Simulation summary

DLPNO-CCSD(T)/CBS//B3LYP-D4 plus ωB97M-V/SMD solvation predicts that aqueous-phase scission of the silicon–oxygen bond in Si(OH)2F-OSiH3 (a molecular model for SiO2) by H3PO4 (1 further explicit water, etchant at 1 mol/L, associative path) (remark: this method missed its lab check) has a Gibbs free energy of the reactant complex relative to the separated reactants at 25 °C of 13.9 kJ mol⁻¹, a Gibbs free energy of the first transition state (Si-O bond formation) relative to the separated reactants at 25 °C of 36.0 kJ mol⁻¹, a ΔG(INT1, adduct) at 25 °C relative to separated reactants of 32.0 kJ mol⁻¹, a G_rel of the 2nd TS (H transfer, 25 °C, reference: reactants at infinite separation) of 67.5 kJ mol⁻¹, a ΔG(separated reactants → adduct Int2) at 25 °C of 60.1 kJ mol⁻¹ and a G(product complex) − G(separated reactants) at 25 °C of 29.7 kJ mol⁻¹. DLPNO-CCSD(T)/CBS//B3LYP-D4 plus ωB97M-V/SMD solvation predicts that the aqueous cleavage of the Si-Si bond of SiH(OSiH3)(SiH3)-SiH3 (a cluster model of silicon's native oxide) by acid hydrolysis with H3O⁺ (3 further explicit waters, etchant at 1 mol/L, direct path with no adduct) (remark: this method missed its lab check; probably too high, as the hydronium must stay beside the bond) has a Gibbs free energy of the reactant complex relative to the separated reactants at 25 °C of 44.2 kJ mol⁻¹, a ΔGTS vs. isolated reactants (Si–O formation + Si–Si scission + 2 H transfers, T = 25 °C) of 180.2 kJ mol⁻¹ and a G(product complex) − G(separated reactants) at 25 °C of -43.5 kJ mol⁻¹.